[r2SCAN meta-GGA] monoclinic Nb7PaBa8K8S32 (Pm): magnetic moment = 0.00 μB per atom
[r2SCAN meta-GGA] orthorhombic Sc5As2 (scandium arsenide) (Cmcm): bulk modulus = 81 GPa
[r2SCAN meta-GGA] trigonal KTa6Se8 (potassium tantalum selenide) (P-3): density = 9.43 g/cm³, energy above competing phases = 41 meV/atom, cohesive energy = 5.48 eV/atom, states at Fermi level = 0.14 per eV per atom
[the study of adsorption in HSE06 (starting from r2SCAN's structures)] orthorhombic HgZn17PdTe18 (mercury zinc palladium telluride) (Pmn21), (010) slab: adsorption energy of O by HSE06 = 2.18 eV, adsorption energy of S by HSE06 = 0.63 eV, adsorption energy of O less that of S by HSE06 = 1.55 eV
[r2SCAN meta-GGA] hexagonal Tm6ZnSb2 (thulium zinc antimonide) (P-62m): bulk modulus = 67 GPa
[r2SCAN meta-GGA] hexagonal rhenium triboride (ReB3) (P-6m2), H(i): binding energy of one added H atom = -1.70 eV, volume that one added H atom takes up = 3.0 Å³, change of the cell's net moment with one H atom added = 0.00 μB
[r2SCAN meta-GGA] tetragonal GaTi3Ge2Sb2Te (P-4m2): density = 7.04 g/cm³, energy above competing phases = 79 meV/atom, cohesive energy = 4.04 eV/atom, states at Fermi level = 0.49 per eV per atom
[r2SCAN+rVV10] tetragonal RbCd2AlTe4 (rubidium cadmium aluminum telluride) (I-42m): magnetic moment = 0.00 μB per atom